Au on Zr's site in amorphous Zr61Ni39, mean over sites by RPBE on r2SCAN geometries (remark: not checked against measurements; a learned potential made the glass; only 1 site gave a value; sites were chosen for an easy hop of the host's atom) -> barrier to hop into a neighbouring Zr vacancy 1.32 eV